{"formula": "C15H13N3", "sg": "P-1", "xc": "r2SCAN+rVV10", "energy separation ΔE to the next valence band [eV]": 0.00}
{"formula": "NbMg2LaN4", "sg": "Pmn21", "xc": "r²SCAN", "energy separation ΔE to the next valence band [eV]": 0.03}
{"formula": "YTbSi2O7", "sg": "C2", "xc": "r²SCAN", "energy separation ΔE to the next valence band [eV]": 0.08}
{"formula": "GaBi3O6", "sg": "Cmc21", "xc": "r²SCAN", "energy separation ΔE to the next valence band [eV]": 0.00}